α-cristobalite SiO2(101) with 4.9 single silanols per nm², etch step (*O)2HfF2 + HF(g) → (*O)HfF3 + *OH (HF breaking the Hf-O back bond; once the site has reacted with 1 HF; Hf in place of the reacting Si atom; the site also has a dative bond to *OH), 1.63 nm² cell / r2SCAN+rVV10 / length of the new Hf-F bond in the product: 1.93 Å / length of the new O-H bond in the product: 0.97 Å
ionizing electron–molecule collision e + Ga(SH) → SH + Ga⁺ + 2e in the gas phase / PBE0-D3(BJ)//ωB97X-D3(BJ) (remark: not checked against measurements) / thermochemical threshold energy at 0 K: 9.58 eV
bixbyite diindium trioxide, C-on-O substitution complexed with an interstitial H atom (C_O–H_i), charge -1, C1 symmetry, local vibrational mode: the 2nd highest of 4, a bend or wag of H across its bond to C / RPBE at r2SCAN's lattice / harmonic wavenumber: 907 cm-1
non-crystalline Al2O3 carrying 7.2 OH per nm² of surface, N atom (bonded to 2 C and Si; accepting an H bond from O) of intact adsorbed SiMe2(NMe2)2, coverage 0.90 per nm² / r2SCAN+rVV10 (remark: one small patch, and a learned potential made the glass; the surface is metastable, as it has a lower form) / bond length N-C: 1.47 Å / bond length N-Si: 1.76 Å / hydrogen-bond length from H to its acceptor (accepted from O): 1.72 Å / height above the adsorbate-free surface's top heavy atom: 0.8 Å
W (110), bare, reaction HfCp(NMe2)3 → C11H22HfN3* + H* (by C-H scission; HfCp(NMe2)3 = (cyclopentadienyl)tris(dimethylamido)hafnium) at a full inhibitor layer of bis(dimethylamino)dimethylsilane (bound by SiMe2(NMe2)2 → SiC4H12N* + C2H6N*; 1.3 per nm²), less one molecule per cell,, 1.48 nm² cell, gas at 10 Pa / transition-state theory on r2SCAN+rVV10 (remark: not checked against measurements; an unconfirmed saddle; with estimated vibrations) / Arrhenius activation energy of the reaction from the adsorbed state (250 °C): 0.50 eV / log10 of the prefactor of the reaction from the adsorbed state in s⁻¹ (250 °C): 13.1 / log10 of the rate constant of the reaction from the adsorbed state in s⁻¹ (250 °C): 8.3 / log10 of the reverse rate constant in s⁻¹ (250 °C): 2.2 / log10 of the reaction probability per collision (250 °C): 0.0
decomposition of the NH adsorbate to H and N adatoms on molybdenum (321) / rev-vdW-DF2 / N-H distance in the transition state (breaking bond): 1.43 Å / magnitude of the transition state's imaginary frequency (rigid slab): 1338 cm-1 / net Bader charge on the adsorbate in the transition state: -1.19 e / zero-point correction to the forward barrier: -0.16 eV
bare TiN(100), RuO4 adsorbed on a full inhibitor layer of acetylacetone (enol) (bound by Hacac → C5H7O2* + ½ H2; 3.4 per nm²), 1.78 nm² cell / transition-state theory on rev-vdW-DF2//r2SCAN+rVV10 (remark: not checked against measurements; each molecule is taken to wait as the bound ion; it binds more strongly between the inhibitors; its electronic state is in doubt; the adsorbed precursor is ionized, so this holds only at about one per cell; with estimated vibrations) / Arrhenius activation energy of molecular desorption (250 °C): 1.25 eV / log10 of the rate constant of molecular desorption in s⁻¹ (150 °C): 0.5 / log10 of the rate constant of molecular desorption in s⁻¹ (250 °C): 3.3 / log10 of the rate constant of molecular desorption in s⁻¹ (350 °C): 5.3
non-crystalline Ta2O5 with 4.7 surface OH groups per square nanometer, MoCl5 adsorbed on a full inhibitor layer of bis(dimethylamino)dimethylsilane (bound by SiMe2(NMe2)2 + H* → SiC4H12N* + C2H7N; 3.1 per nm²), less one molecule per cell,, 1.27 nm² cell / HSE06-D3(BJ)//r2SCAN+rVV10 (remark: not checked against measurements; one patch of a glass that a learned potential made; the adsorbed precursor is ionized, so this holds only at about one per cell; the slab has a lower form) / molecular adsorption energy (negative if bound): -0.95 eV
InGaZnO4 in a low-density amorphous state at 4.75 g/cm³, metal atom (of those within 4 Å) whose 1s level changes most at an O vacancy (charge +2) / r²SCAN (remark: such values missed their lab check; a learned potential made the glass; some sites include a lasting rearrangement of the glass) / size of the quadrupole coupling C_Q of ⁶⁷Zn (mean over 10 sites where that is Zn): 48.4 MHz / size of the quadrupole coupling C_Q of ⁶⁷Zn (lowest of 10 sites where that is Zn): 14.7 MHz / size of the quadrupole coupling C_Q of ⁶⁷Zn (highest of 10 sites where that is Zn): 57.5 MHz / scatter (1σ) of the size of the quadrupole coupling C_Q of ⁶⁷Zn (over 10 sites where that is Zn): 12.4 MHz / size of the quadrupole coupling C_Q of ⁷¹Ga (mean over 8 sites where that is Ga): 33.3 MHz / size of the quadrupole coupling C_Q of ⁷¹Ga (lowest of 8 sites where that is Ga): 11.7 MHz
gas-phase ion-pair formation e⁻ + GaF3(NCMe) → GaF2(NCMe)⁺ + F⁻ + e⁻, NCMe: acetonitrile / PBE0-D3(BJ)//ωB97X-D3(BJ) (remark: not checked against measurements) / thermochemical threshold energy at 0 K: 8.98 eV
alpha-Si3N4 in P31c, Rh on Si's site, on the 6c site with 4 N neighbours at a mean 1.74 Å / r²SCAN (remark: the spin is unsure; this charge state isn't settled) / local moment on the Rh atom (charge 0, in its PAW sphere): 0.57 μB / local moment on the Rh atom (charge -4, in its PAW sphere): 0.71 μB
gas-phase dissociative electron attachment e⁻ + Ir(MeCp)(chd) → Ir(chd)⁻ + MeCp, chd: 1,3-cyclohexadiene / B2GP-PLYP-D3(BJ)//ωB97X-D3(BJ) (remark: not checked against measurements) / thermochemical threshold energy at 0 K: 5.08 eV
H2O2/fluorinated rutile-TiO2(110) (F_t 5.2 nm⁻², F_br 5.2 nm⁻²), coverage 0.87 per nm², intact / RPBE-D3//r2SCAN+rVV10 (remark: not checked against measurements; depends on the slab's thickness; the surface is metastable, as it has a lower form) / adsorption energy (negative if bound): -0.14 eV
isolated Mo(ads) at step B (triangular microfacet) of Cu(111) / transition-state theory on RPBE with r2SCAN+rVV10's prefactor (remark: the same calculation in r2SCAN+rVV10 missed its lab check on barriers; the adatom is metastable, as it's lower once it enters or rearranges the surface) / rate per path of hopping along the step's foot (25 °C): 4.8e+08 s⁻¹ / rate per path of hopping along the step's foot (100 °C): 2.5e+09 s⁻¹ / rate per path of hopping along the step's foot (250 °C): 1.6e+10 s⁻¹ / rate per path of hopping along the step's foot (400 °C): 4.5e+10 s⁻¹
reaction Ir(CH2CHCHCH2)(Cp)* → Ir(Cp)* + CH2CHCHCH2* on Ir(111) / harmonic transition-state theory on rev-vdW-DF2 (remark: this method missed its lab check on barriers; only an estimate, as no saddle converged) / log10 of the forward rate constant in s⁻¹ (200 °C): 8.4 / log10 of the forward rate constant in s⁻¹ (300 °C): 9.1 / log10 of the forward rate constant in s⁻¹ (400 °C): 9.6 / log10 of the backward rate constant in s⁻¹ (300 °C, per site at unit coverages): -18.5 / log10 of the reaction probability per collision from the gas (300 °C): -0.4
rhodium monosilicide(001) surface in Pnma, outer planes as cut: Si/Rh/Rh/Si at depths of 0.0/0.9/1.5/2.5 Å, axes: 5.6 × 3.1 × 6.4 Å / r2SCAN+rVV10//rev-vdW-DF2 (remark: not checked against measurements) / surface energy: 2.5 J/m²